monoclinic HfO2 (P21/c), Y on Hf's site next to interstitial Cu, charge -1, spin 1/2, about C1 symmetry, nucleus: Hf with 7 O at 2.02 to 2.32 Å and 1 Cu at 2.57 Å, 2.57 Å from the atom with the most spin by r²SCAN on HSE06 geometries (remark: hardly checked against measurements for such a metal; this charge is never the stable one; the orbital term is left out, and may be large; the isotropic part lacks core polarization) => A_iso(¹⁷⁷Hf) 27.8 MHz, ¹⁷⁷Hf anisotropic hyperfine parameter b (A∥ = a + 2b) 6.96 MHz